At the LAK level, Cr2O3 in R-3c (+1% biaxial strain in the (0001) plane, other dimensions held) shows a computed E_gap of 2.83 eV. In the lab, unstrained Cr2O3 (R-3c) shows a band gap of 3.3 eV (mostly optical).
According to r2SCAN, Ac₂ZnSn in Fm3̄m ((001) in-plane biaxial strain of +1%) has a computed E_gap of 0.00 eV.
According to HSE06@PBE, K₆ZnS₄ in P6₃mc has a computed E_gap of 3.05 eV.
According to PBEsol, Y₂Mo₂O₇ pyrochlore has a computed E_gap of 0.00 eV.